Computed values

CsAcTe₂ (R3̄m) | HISS | calculated largest energy gap near the Fermi level 2.763 eV | calculated energy of the lowest unoccupied state relative to the highest occupied state 2.763 eV
Sr2Pd5Au5 (Pmmm), Ca substituting for Sr (next to 6 Au and 12 Pd), 1 in 4 | DFT-HSE06 (remark: doubtful: it includes the strain energy of another functional's geometry) | ΔE_sub 0.3 eV
NbRhP (Pnma) | DFT-r2SCAN | formation enthalpy -1.0 eV/atom
Ba₄SrB₃N₆ (Im3̄m) | DFT-PBEsol | a 7.930 Å